Calculated properties

polar o-HfO₂ co-doped with cation-site V (3.12%) and anion-site N (1.56%), stress-free, single Hf₃₁VO₆₃N special quasirandom structure, collective polarization reversal through the nonpolar tetragonal intermediate; r²SCAN+rVV10 (remark: the tetragonal structure is distorted); volume per cation site (TS) 33.38 Å³; calculated energy gap (at the transition state) 2.6 eV
antipolar orthorhombic (Pbca) Hf0.5Zr0.5O2 with Sc on 6.25% of the cation sites and compensating vacancies on 1.56% of the O sites, clamped to the polar phase's (001) plane at +1% biaxial strain, in its own lowest orientation, one quasi-random Hf15Zr15Sc2O63 cell; r²SCAN+rVV10; volume per cation 33.55 Å³; σ_∥ (mean in-plane stress, tensile positive) 3.0 GPa
tetragonal ZrO₂ in P42/nmc with Y at 3.12% and Ga at 3.12% of the cation sites and O vacancies at 1.56% of the O sites for charge neutrality, σ = 0, single SQS configuration, Zr₃₀YGaO₆₃; r²SCAN+rVV10; volume per cation 33.55 Å³
wurtzite AlN with Lu on 41.7% of the cation sites, stress-free, one quasi-random Al28Lu20N48 cell, lowest unconstrained path found for polarization reversal in 48 formula units; r²SCAN+rVV10; volume per cation site (TS) 25.49 Å³; c/a ratio at the saddle point 1.510; calculated energy gap (at the transition state) 3.0 eV
w-ZnO with 4.17% In and 2.08% compensating vacancies on the cation sublattice, σ = 0, single SQS configuration, Zn₄₅In₂O₄₈; r²SCAN+rVV10; volume per cation 23.59 Å³; c-to-a ratio 1.593; mean wurtzite internal parameter u 0.3837
polar o-HfO₂ co-doped on the cation sublattice with In (12.5%) and Ta (12.5%), zero external stress, single Hf₂₄In₄Ta₄O₆₄ SQS cell, concerted ferroelectric switching by O migration across the cation layers via Pbcm; r²SCAN+rVV10; volume per cation site (TS) 32.40 Å³; calculated energy gap (at the transition state) 4.1 eV
layered hexagonal AlN alloyed with La (8.33% of the cation sublattice), flat layers imposed, epitaxially strained to the (0001) plane of the wurtzite phase at -3% biaxial strain, single Al₄₄La₄N₄₈ SQS; r²SCAN+rVV10; volume per cation 22.49 Å³; c-to-a ratio 1.770; σ_∥ (mean in-plane stress, tensile positive) -21.6 GPa
polar Pca2₁ phase of HfO₂ with 3.12 cat.% Sr and compensating vacancies on 1.56% of O sites, +2% biaxial strain relative to the polar phase's (111) plane, lowest-energy orientation for this phase, one Hf₃₁SrO₆₃ SQS cell; r²SCAN+rVV10; volume per cation 34.13 Å³; σ_∥ (mean in-plane stress, tensile positive) 6.6 GPa
wurtzite ZnO alloyed with Mg at 16.7% of the cation sites, (0001) thin film, 0% epitaxial strain, one Zn₄₀Mg₈O₄₈ SQS supercell, lowest unconstrained path found for ferroelectric switching of 48 f.u.; r²SCAN+rVV10; volume per cation site (TS) 23.82 Å³; c/a ratio at the saddle point 1.630; calculated energy gap (at the transition state) 1.6 eV
nitrogen-doped polar orthorhombic HfO₂ (space group Pca2_1), N on 6.25% of anion sites, compensating V_O on 3.12% of O sites, tetragonal-phase-mediated homogeneous ferroelectric switching, Hf₃₂O₅₈N₄ supercell, zero external stress; r²SCAN+rVV10 (remark: the tetragonal structure is distorted); volume per cation site (TS) 33.10 Å³; calculated energy gap (at the transition state) 4.0 eV
rocksalt-structured Al₀.₇₅Sc₀.₂₅N with substitutional Lu at a cation fraction of 8.33%, σ = 0, single SQS configuration, Al₃₂Sc₁₂Lu₄N₄₈; r²SCAN+rVV10; volume per cation 19.06 Å³
wurtzite AlN co-doped with Zn (16.7% of cation sites) and Ti (16.7% of cation sites), σ = 0, single SQS configuration, Al₃₂Zn₈Ti₈N₄₈; r²SCAN+rVV10; volume per cation 21.79 Å³; c-to-a ratio 1.590; mean wurtzite internal parameter u 0.3833
wurtzite AlN co-doped with Ca (8.33% of cation sites) and Si (8.33% of cation sites), (0001) film with ε_xx = ε_yy = +2% in the film plane, one Al₄₀Ca₄Si₄N₄₈ SQS supercell, all dipoles reversed together via the layered hexagonal structure; r²SCAN+rVV10; volume per cation site (TS) 19.37 Å³; c/a ratio at the saddle point 1.361; calculated energy gap (at the transition state) 3.5 eV
HfO₂:Si (Pca2₁, Si on 6.25% of cation sites), (001) film, -3% biaxial strain, Hf₃₀Si₂O₆₄ SQS cell, homogeneous polarization switching via the tetragonal phase; r²SCAN+rVV10 (remark: the tetragonal structure is distorted); volume per cation site (TS) 31.90 Å³; calculated energy gap (at the transition state) 4.7 eV
wurtzite GaN co-doped with Ca (16.7% of cation sites) and Si (16.7% of cation sites), no applied stress, one quasirandom Ga₃₂Ca₈Si₈N₄₈ supercell, single-domain homogeneous reversal by way of the h-BN-type structure; r²SCAN+rVV10; volume per cation site (TS) 23.17 Å³; c/a ratio at the saddle point 1.375; calculated energy gap (at the transition state) 1.4 eV
layered hexagonal (held flat) GaN with Mg on 25% of the cation sites and Zr on 25% of the cation sites, stress-free, one quasi-random Ga24Mg12Zr12N48 cell; r²SCAN+rVV10; volume per cation 24.23 Å³; c-to-a ratio 1.301